Calculations on Pt4Mg7Ca3 [C2/m] with DFT-r2SCAN yield a ρλ figure of merit along the worst transport axis of 26.0 ×10⁻¹⁶ Ω m². Calculations on Co9La2Ca [R-3m] with DFT-r2SCAN yield a ρλ figure of merit along the worst transport axis of 31.0 ×10⁻¹⁶ Ω m² and a degree of spin polarization of the current of 38 %. Calculations on MnPt4Al3 [R-3m] with DFT-r2SCAN yield a ρλ figure of merit along the worst transport axis of 18.4 ×10⁻¹⁶ Ω m² and a degree of spin polarization of the current of 17 %. With r2SCAN+U, we obtain for IrFeMg2O6 [R3] a ρλ figure of merit along the worst transport axis of 596 ×10⁻¹⁶ Ω m² and a degree of spin polarization of the current of 100 %.